At the r²SCAN+rVV10 level, a free-standing (100) slab of polar orthorhombic (Pca21) ZrO2 with 6 cation layers (c-polar, 1×2, unterminated surfaces, Hf for Zr at 1 per 51 Å² cell, dopants sited in the second cation layer) (remark: not checked against measurements; the doped film is only metastable) shows a mean change on doping in the bond vectors of cation layer 1 (counted from the face near the dopants) of 0.01 Å, a mean change on doping in the bond vectors of cation layer 2 (counted from the face near the dopants) of 0.02 Å, a mean change on doping in the bond vectors of cation layer 3 (counted from the face near the dopants) of 0.01 Å, a mean change on doping in the bond vectors of cation layer 4 (counted from the face near the dopants) of 0.00 Å, a mean change on doping in the bond vectors of cation layer 5 (counted from the face near the dopants) of 0.00 Å and a mean change on doping in the bond vectors of cation layer 6 (counted from the face near the dopants) of 0.00 Å.

At the r²SCAN+rVV10 level, one He atom in La2O3 (amorphous) (at rest in the lowest-energy site of one cell, centered 0.63 Å from the nearest atom of the pristine glass, shortest contact He–La 2.69 Å) (remark: a learned potential made the glass; bonds of the glass change; counted from a lower form of the glass) shows a Bader charge of He of -0.04 e, a largest displacement of an atom of the glass of 2.29 Å and a strain energy of the glass of 0.02 eV.

At the r²SCAN+rVV10 level, a C atom (bonded to 3 H and C; one of 6 alike) of intact adsorbed Ti(OiPr)4 on bare C54-TiSi2(001) (coverage 0.64 per nm²) (remark: the thin slab distorts; the surface is metastable, as it has a lower form) shows a bond length C-H of 1.09 Å, a bond length C-C of 1.51 Å and a height above the adsorbate-free surface's top heavy atom of 4.2 Å.

According to DD-RSH-CAM, the point defect Sr(Ge) in argutite (GeO2) has a distance from the Sr atom to its nearest neighbour, O (charge 0) of 2.19 Å, a displacement of the Sr atom from the lattice site (charge 0) of 0.34 Å, a distance from the Sr atom to its nearest neighbour, O (charge -1) of 2.17 Å, a displacement of the Sr atom from the lattice site (charge -1) of 0.31 Å, a distance from the Sr atom to its nearest neighbour, O (charge -2) of 2.18 Å and a displacement of the Sr atom from the lattice site (charge -2) of 0.20 Å.

According to HSE06, an O atom (bonded to 1 W at 1.78 Å and 2 Zn at 2.07 to 2.30 Å; bonded to the added W; 5.3 Å into the amorphous InGaZnO4 from the interface) at W on Ga's site with added H (charge +4; 6.7 Å into the amorphous InGaZnO4 from the interface) in a stack of amorphous Al2O3 on an amorphous InGaZnO4 substrate (remark: one small model of the interface; includes a wider rearrangement of the stack) has an intrinsic-atomic-orbital (IAO) charge of O (ground state) of -0.79 e.

At the PBEsol level, diffusion of the pair of substitutional Al and a vacancy on Si sites along the (211) twin boundary in C11b WSi2 (remark: not checked against measurements) shows a migration barrier (along [1-20]) of 1.71 eV, a migration barrier (along [21-5]) of 1.71 eV and a migration barrier in the easiest direction minus the bulk's of 1.04 eV.

According to LDA on r²SCAN+rVV10 geometries, a tetragonal P4mm BaTiO3(001) ferroelectric capacitor with Cr(001) electrodes under short-circuit boundary conditions (16 cation planes thick, ending in TiO2 below and BaO above, bcc Cr strained to fit the film, abrupt single-domain model, polarized away from the top interface) (remark: the same calculation in HSE06 missed its lab check; carriers spilled into the film in r2SCAN+rVV10, so barriers and fields reflect a pinned band edge, not the interface; electrons in the film probably pin an interface's barrier) has an electron barrier (interface that the polarization points away from) of -0.47 eV, an electron barrier (interface that the polarization points toward) of -0.02 eV, a hole barrier (interface that the polarization points away from) of 2.26 eV and a hole barrier (interface that the polarization points toward) of 1.81 eV.

According to rev-vdW-DF2, dissociation of cyclic CH(SiCl3)CHCHCHCH* into (Cp)* + SiCl3* on Si-terminated Mo5Si3(110) (remark: not checked against measurements) has a reaction energy (each species adsorbed separately) of -0.11 eV.

At the r²SCAN with a full core hole level, an O atom (of a hydroxyl; neighbours Zn at 2.05 Å (which has 4 O), Zn at 2.23 Å (4 O), In at 2.29 Å (6 O), Zn at 2.44 Å (5 O); H at 0.972 Å; 0.97 Å from the defect) at interstitial H (charge +1; as a hydroxyl; nearest metals Zn at 2.4 Å, Zn at 2.6 Å, Zn at 2.6 Å, In at 2.7 Å and Zn at 2.8 Å) in amorphous InZnO_x (In/Zn = 1/2) (broadening of 1 eV, energy axis shifted so the ZnO peak matches experiment) (remark: not checked against measurements; a learned potential made the glass) shows a peak cross-section of the O K-edge absorption (1st of 2 peaks) of 1.37 Mb and a peak cross-section of the O K-edge absorption (2nd of 2 peaks) of 0.45 Mb.

At the PBEsol on HSE06 geometries level, the Se(Si)-Cl(i) complex in diamond cubic Si (Fd-3m) (charge 0, spin 1/2, about Cs symmetry, nucleus: Si with 3 Si at 2.33 to 2.36 Å and 1 Se at 2.46 Å, with the most spin, mean of 2 alike) (remark: probably depends on the cell's size; sensitive to the k-mesh; the isotropic part lacks core polarization) shows an isotropic ²⁹Si hyperfine coupling a of -3.45 MHz and an axial ²⁹Si hyperfine coupling b (A∥ = a + 2b) of -4.52 MHz.

According to r²SCAN on HSE06 geometries, Li on Mg's site in MgO (Fm-3m) (charge 0, spin 1/2, about C4v symmetry, nucleus: Li with 6 O at 1.97 to 2.30 Å, part of the defect, 2.3 Å from the atom with the most spin) (remark: HSE06, which gave the structure, may spread the hole too far) has an isotropic ⁷Li hyperfine coupling a of -2.98 MHz, an axial ⁷Li hyperfine coupling b (A∥ = a + 2b) of 1.06 MHz, a quadrupole coupling eQVzz/h of ⁷Li of 0.01 MHz and a net spin on the atom (in its Voronoi cell) of -0.001 electrons.

According to transition-state theory on HSE06-D3(BJ)//r²SCAN+rVV10, the etch step (*Ge)SiH3 + HF(g) → *GeH + SiH3F(g) (HF breaking the last Si-Ge back bond) on (111)-oriented germanium in which every top surface atom carries one H atom (in-plane cell area of 1.25 nm²) (remark: r2SCAN+rVV10 missed its lab check on barriers) has a log10 of the rate of crossing the barrier in s⁻¹ (from the gas at 1 Torr, per free site, 25 °C) of -20.9, a log10 of the rate of crossing the barrier in s⁻¹ (from the gas at 1 Torr, per free site, 250 °C) of -10.9, a log10 of the rate of crossing the barrier in s⁻¹ (from the gas at 1 Torr, per free site, 600 °C) of -5.4 and a log10 of the rate constant of crossing the barrier in s⁻¹ (from the adsorbed state, 25 °C) of -13.0.

According to ωB97X-D3(BJ), the first-order saddle point on the gas-phase ligand-exchange pathway from Al(CH3)2Cl + SiH2I2 to Al(CH3)2I + SiH2ClI (on the singlet surface) has a Si-Cl distance (forming bond) of 2.31 Å and a Si-Cl Mayer bond order (forming bond) of 0.69.

At the r²SCAN+rVV10 level, a C atom (in C4H10Ga; bonded to 2 H, C and Ga; C-C 1.53 Å, C-Ga 1.98 Å) of reacted GaEt3 (split into C4H10Ga (on O) and C2H5 (on Ga)) on clean (010) surface of β-Ga2O3 (0.73 nm⁻² coverage) (remark: the surface is metastable, as it has a lower form; other products may be lower) shows a shortest bond length C-H of 1.10 Å, a longest bond length C-H of 1.11 Å and a height above the adsorbate-free surface's top heavy atom of 1.8 Å.

According to LAK on r²SCAN geometries, an O atom (bonded to 3 Ga at 1.86 to 1.89 Å) in amorphous InGaO_x (In/Ga = 1/5) (pristine, quenched model 7) (remark: such values missed their lab check; a learned potential made the glass) has a quadrupole coupling C_Q of ¹⁷O of 4.15 MHz.

According to rev-vdW-DF2, the reaction CH3CHCHCH2* → CH2CHCHCH2* + H* on Ir(100) (remark: this method missed its lab check) has an activation barrier from the adsorbed reactant of 0.36 eV.

According to HISS, a regular Hf-O bond near the interface of HfO2 on Ge(001) (1.8 Å into the amorphous HfO2 from interface 1, the upper (001) face of Ge against HfO2, total charge 0, reaction: among the atoms of Hf-O + H2O, a step that breaks Ge-Ge, O-Hf, O-Hf, Hf-O and O-H and forms Ge-O, Hf-O, Hf-O and O-H) (remark: one path at one site in one model; a more direct path may be much lower; an end point may not be fully relaxed; not checked against measurements) has a reverse barrier of 2.41 eV.

At the r2SCAN level, an O atom (bonded to 4 Zn; 3.83 Å from the defect) at interstitial H (charge -1; as H on metal; nearest metals Zn at 1.6 Å, Zn at 1.6 Å, Ga at 3.0 Å, Zn at 3.5 Å and Zn at 3.6 Å) in amorphous GaZnO_x (Ga/Zn = 1/2) (remark: not checked against measurements; a learned potential made the glass; usually not the lowest form at this charge; includes a lasting rearrangement of the glass; without the cell's charged background, about 0.2 eV higher per unit of positive charge; with the core hole its sign may differ) shows an initial-state O 1s binding-energy shift (relative to its element's mean in the defect-free film) of -0.45 eV and an initial-state O 1s binding-energy shift (relative to the same atom without the defect) of -0.01 eV.

At the r²SCAN+rVV10 level, ZrCl4 adsorbed on graphite(0001) (coverage 0.77 per nm², intact) (remark: not checked against measurements) shows an adsorption energy (negative if bound) of -0.49 eV.

At the r²SCAN+rVV10 level, an unsupported 6-cation-layer slab model of the brookite TiO2 (010) surface (reference cell for hkl: 9.2 × 5.4 × 5.1 Å, adsorbate loading per face: 2 H2O per 47 Å²) (remark: this method missed its lab check) shows a surface energy (mean of both faces, relative to the crystal and free H2O at 0 K) of 0.35 J/m² and an energy change from the bare film (per H2O taken up, negative if favorable) of -1.362 eV.

At the ωB97M-V/SMD//B3LYP-D4 level, the aqueous cleavage of the Si-Sb bond of SiH2(OH)-SbH2 (a cluster model of antimony-doped silicon) by acid hydrolysis with H3O⁺ (3 further explicit waters, etchant at 1 mol/L, associative path) (remark: this method missed its lab check; the change with temperature is unreliable; probably too high, as the hydronium must stay beside the bond) shows a Gibbs energy barrier at 80 °C (largest rise from the reactants or any minimum reached first) of 121.4 kJ/mol, a log10 of the Eyring rate per bond in s⁻¹ (80 °C, 1 mol/L of etchant) of -5.1, a Gibbs energy barrier at 160 °C (largest rise from the reactants or any minimum reached first) of 136.7 kJ/mol and a log10 of the Eyring rate per bond in s⁻¹ (160 °C, 1 mol/L of etchant) of -3.5.

At the G0W0@ωB97X-D3(BJ)//ωB97X-D3(BJ) level, gaseous AlH2(NHMe) (name: dihydrido(methylamido)aluminium) (remark: not checked against measurements) shows a binding energy of occupied level 2 (counted from the highest, with levels of like energy grouped) of 11.3 eV, a binding energy of occupied level 3 (counted from the highest, with levels of like energy grouped) of 12.2 eV, a binding energy of occupied level 4 (counted from the highest, with levels of like energy grouped) of 13.7 eV, a binding energy of occupied level 5 (counted from the highest, with levels of like energy grouped) of 15.0 eV, a binding energy of occupied level 6 (counted from the highest, with levels of like energy grouped) of 15.0 eV and a binding energy of occupied level 7 (counted from the highest, with levels of like energy grouped) of 16.5 eV.

According to optB88-vdW//rev-vdW-DF2, dissociation of one N(CH3)2 ligand from adsorbed Mo((CH3)3CN)2(N(CH3)2)2, giving Mo((CH3)3CN)2(N(CH3)2)* and N(CH3)2*, on Mo(110) at a CO precoverage of 9.1 nm⁻² (A = 1.75 nm²) (remark: the same calculation in rev-vdW-DF2 missed its lab check on clean surfaces' barriers; any barrier to entering the layer is left out) has an energy of the transition state relative to the gas-phase reactant of -1.41 eV.

According to RPBE ΔSCF on r²SCAN+rVV10 geometries, a C atom (bonded to 2 H and C, and to Al of the surface; one of 2 alike) of intact adsorbed C2H4 on bare Al(111) slab (0.91 nm⁻² coverage) (remark: not checked against measurements) has a core-level C 1s binding-energy shift (relative to C bonded to 2 H and C in gaseous C2H4, after adding the adsorbate-free surface's work function) of -3.74 eV.